First-principles data

With PBEsol, we obtain for tetragonal MoRh<sub>6</sub>Ga (P4/mmm) a volume of 13.7 Å³/atom. Calculations on cubic BeTe (F-43m) with WC yield a volume of 22.1 Å³/atom.